Computed values

[r2SCAN with a full core hole] In-Ga-Zn oxide (amorphous, 1:2:1 metal atomic ratio), O atom (of a hydroxyl; neighbours Ga at 1.89 Å (which has 4 O), In at 2.23 Å (6 O); H at 0.975 Å; 0.98 Å from the defect) at interstitial H (charge +1; as a hydroxyl; nearest metals Ga at 2.5 Å, In at 2.7 Å, In at 3.0 Å, Zn at 3.0 Å and Ga at 3.1 Å) (remark: such values missed their lab check; a learned potential made the glass): shift of the onset of the O K-edge absorption (relative to the same atom without the defect) = 2.21 eV, shift of the centroid of the O K-edge absorption (relative to the same atom without the defect) = 1.02 eV
[r2SCAN with a full core hole] In-Zn-O in the amorphous phase (In:Zn at. ratio 1:1), O atom (neighbours Zn at 1.90 Å (which has 4 O), Zn at 1.97 Å (4 O), Zn at 2.01 Å (4 O), In at 2.07 Å (5 O); 2.3 Å from the defect) at an O vacancy (charge +2; the missing O was bonded to 2 In and 2 Zn; nearest metals In at 2.2 Å, Zn at 2.3 Å, Zn at 2.5 Å, In at 2.7 Å and Zn at 2.9 Å) (remark: such values missed their lab check; a learned potential made the glass; includes a lasting rearrangement of the glass): shift of the onset of the O K-edge absorption (relative to the same atom without the defect) = 0.42 eV, shift of the centroid of the O K-edge absorption (relative to the same atom without the defect) = -0.04 eV